Compound & Space group & Case & Functional & In–As distance to the 4 nearest As neighbors [Å] & k$_{stretch}$(In–As) for the 4 nearest As atoms [eV/Å²] \\
\hline
cubic boron arsenide & F$\bar{4}$3m, #216 & In on the B site, charge-neutral & r2SCAN & 2.42 & 12.7 \\